[PBEsol + spin-orbit coupling] LaPtGe in I41md: TCR at 300 K = 0.34 % per K, ρ(77 K) = 28 μΩ cm, 8 nm wire resistivity at 300 K along the best of three axes = 140 μΩ cm, current-weighted MFP at 300 K = 2.0 nm, Drude scattering time τ at 300 K = 4.5 fs, electronic thermal conductivity κ_e at 300 K estimated using the Wiedemann-Franz law = 5.7 W/m-K